Simulation summary

At the r2SCAN level, the lithium yttrium cobalt oxide Li₃Y₂Co₉O₁₈ [C2/m, no. 12] (temperature: 300) shows a lattice thermal conductivity in its best direction at 300 K by the Boltzmann equation in r2SCAN of 29.70 W/(m K), a mean lattice thermal conductivity with one isotope of each element at 300 K by the Boltzmann equation in r2SCAN of 19.87 W/(m K), a share of the heat-carrying phonons' scattering that is by four-phonon collisions at 300 K by the Boltzmann equation in r2SCAN of 9 % and a free path beyond which half of the heat is carried at 300 K by the Boltzmann equation in r2SCAN of 26.2 nm. At the r2SCAN level, the rubidium yttrium oxide RbYO₂ [R-3m, no. 166] (temperature: 300) shows a lattice thermal conductivity in its best direction at 300 K by the Boltzmann equation in r2SCAN of 9.21 W/(m K), a mean lattice thermal conductivity with one isotope of each element at 300 K by the Boltzmann equation in r2SCAN of 7.79 W/(m K), a share of the heat-carrying phonons' scattering that is by four-phonon collisions at 300 K by the Boltzmann equation in r2SCAN of 13 % and a free path beyond which half of the heat is carried at 300 K by the Boltzmann equation in r2SCAN of 15.2 nm. At the r2SCAN level, Ce₂SbON [P4₂/mmc, no. 131] (temperature: 300) shows a lattice thermal conductivity in its best direction at 300 K by the Boltzmann equation in r2SCAN of 10.30 W/(m K), a lattice thermal conductivity in r2SCAN at 300 K in the worst direction of 2.66 W/(m K), a ratio of the lattice thermal conductivity in r2SCAN at 300 K in the best direction to that in the worst of 3.9, a mean lattice thermal conductivity with one isotope of each element at 300 K by the Boltzmann equation in r2SCAN of 7.80 W/(m K), a mean width of the phonons, as a share of their frequency, at 300 K by the Boltzmann equation in r2SCAN of 1.5 % and a share of the lattice thermal conductivity that is tunnelling between modes at 300 K by the Boltzmann equation in r2SCAN of 2 %. At the r2SCAN level, CsYS2 [P63/mmc] (temperature: 300) shows a lattice thermal conductivity in its best direction at 300 K by the Boltzmann equation in r2SCAN of 4.33 W/(m K), a lattice thermal conductivity in r2SCAN at 300 K in the worst direction of 2.76 W/(m K), a ratio of the lattice thermal conductivity in r2SCAN at 300 K in the best direction to that in the worst of 1.6, a mean lattice thermal conductivity with one isotope of each element at 300 K by the Boltzmann equation in r2SCAN of 3.82 W/(m K), a mean width of the phonons, as a share of their frequency, in r2SCAN at 300 K of 1.4 % and a share of the heat-carrying phonons' scattering that is by four-phonon collisions at 300 K by the Boltzmann equation in r2SCAN of 9 %. At the r2SCAN level, Li₄TiGeO₆ [Cm, no. 8] (temperature: 300) shows a lattice thermal conductivity in its best direction at 300 K by the Boltzmann equation in r2SCAN of 13.85 W/(m K), a mean lattice thermal conductivity with one isotope of each element at 300 K by the Boltzmann equation in r2SCAN of 11.40 W/(m K), a share of the heat-carrying phonons' scattering that is by four-phonon collisions at 300 K by the Boltzmann equation in r2SCAN of 6 % and a free path beyond which half of the heat is carried at 300 K by the Boltzmann equation in r2SCAN of 39.8 nm. According to r2SCAN, Cs₂LiPS₄ [Imm2, no. 44] (temperature: 300) has a lattice thermal conductivity in its best direction at 300 K by the Boltzmann equation in r2SCAN of 0.85 W/(m K), a mean lattice thermal conductivity with one isotope of each element at 300 K by the Boltzmann equation in r2SCAN of 0.66 W/(m K), a share of the heat-carrying phonons' scattering that is by four-phonon collisions at 300 K by the Boltzmann equation in r2SCAN of 17 % and a free path beyond which half of the heat is carried at 300 K by the Boltzmann equation in r2SCAN of 6.2 nm. At the r2SCAN level, LiCdSb [F-43m] (temperature: 300, grain: 50) shows a lattice thermal conductivity in its best direction at 300 K by the Boltzmann equation in r2SCAN of 4.01 W/(m K), a lattice thermal conductivity in its worst direction at 300 K by the Boltzmann equation in r2SCAN of 4.01 W/(m K), a ratio of the best direction's lattice thermal conductivity to the worst's at 300 K by the Boltzmann equation in r2SCAN of 1.00, a mean lattice thermal conductivity with one isotope of each element at 300 K by the Boltzmann equation in r2SCAN of 4.07 W/(m K), a mean width of the phonons, as a share of their frequency, at 300 K by the Boltzmann equation in r2SCAN of 2.9 % and a free path beyond which half of the heat is carried at 300 K by the Boltzmann equation in r2SCAN of 52.7 nm. According to r²SCAN+rVV10, Ba4HgZnAs4 [I222] (temperature: 300) has a lattice thermal conductivity in its best direction at 300 K by the Boltzmann equation in r2SCAN of 0.79 W/(m K), a lattice thermal conductivity in its worst direction at 300 K by the Boltzmann equation in r2SCAN of 0.69 W/(m K), a ratio of the best direction's lattice thermal conductivity to the worst's at 300 K by the Boltzmann equation in r2SCAN of 1.14, a mean lattice thermal conductivity with one isotope of each element at 300 K by the Boltzmann equation in r2SCAN of 0.74 W/(m K), a mean width of the phonons, as a share of their frequency, at 300 K by the Boltzmann equation in r2SCAN of 3.7 % and a share of the lattice thermal conductivity that is tunnelling between modes at 300 K by the Boltzmann equation in r2SCAN of 17 %.